4H-SiC in P63mc, Ga on Si's site, 4H polytype, charge 0, spin 1/2, on the hexagonal site of Si, about C1 symmetry, nucleus: C with 3 Si at 1.85 to 1.87 Å and 1 Ga at 2.06 Å, with the most spin by HSE06 → ¹³C hyperfine tensor eigenvalue with the smallest absolute value -3.44 MHz, principal ¹³C hyperfine coupling constant of intermediate magnitude -3.55 MHz, principal ¹³C hyperfine coupling constant of largest magnitude 61.0 MHz, core contribution to A_iso(¹³C) -25.0 MHz
cubic diamond (C), substitutional magnesium (Mg_C), charge +1, spin 3/2, about Td symmetry, nucleus: C with 4 C at 1.54 to 1.55 Å, 2.54 Å from the atom with the most spin, mean of 12 alike by HSE06 → ¹³C hyperfine tensor eigenvalue with the smallest absolute value 1.56 MHz, principal ¹³C hyperfine coupling constant of intermediate magnitude 2.61 MHz, principal ¹³C hyperfine coupling constant of largest magnitude 2.82 MHz, core contribution to A_iso(¹³C) -0.57 MHz
sinoite (Si₂N₂O), vacancy-carbon pair (Vac_O–C_N), charge +2, spin 1/2, about C1 symmetry, nucleus: C with 3 Si at 1.80 to 1.81 Å, part of the defect and with the most spin by HSE06 → ¹³C hyperfine tensor eigenvalue with the smallest absolute value -6.70 MHz, principal ¹³C hyperfine coupling constant of intermediate magnitude -6.83 MHz, principal ¹³C hyperfine coupling constant of largest magnitude 194 MHz, core contribution to A_iso(¹³C) -75.7 MHz